## ordered Sr₀.₂₅Ca₀.₇₅ClBr (Cm, monoclinic)
BLYP results
remark: doubtful: it includes the strain energy of another functional's geometry
energy of mixing from SrClBr and CaClBr in the P21/m structure: 4.064 meV/atom